Calculated properties

Compound  Case  Method  Remark  ΔBE of Hf 4f (reference: mean line inside monoclinic HfO2, defect absent) [eV]
m-HfO2(001) on a-SiO2  Hf atom (bonded to 5 O at 1.97 to 2.20 Å; 2.0 Å from the defect's centre; 1.8 Å into the monoclinic HfO2 from the interface) at an O vacancy (charge -2; 3.5 Å into the monoclinic HfO2 from the interface) in a stack  HSE06 ΔSCF  atoms' shifts narrowly missed their lab check; one small model of the interface; the frozen core made Hf's shifts 21% too large in test molecules  -2.68